* GaAl₂BP₄ (space group P3m1, trigonal): DD-PBE0 calculated largest gap near E_F 1.425 eV, calculated electronic gap between occupied and empty levels 1.425 eV